We ran r2SCAN on a Σ9(114) grain boundary in Cu with substitutional S at the loose site and found that its segregation energy normalized by the number of defects is -0.27 eV, its specific grain-boundary energy is 0.57 J m⁻² and its excess volume per unit area is 0.887 Å.
When the Mo Σ5(310) grain boundary with substitutional O at the loose site in a 2-fold supercell is calculated with r2SCAN, the segregation energy normalized by the number of defects is -1.18 eV and the excess volume per unit area is 0.485 Å.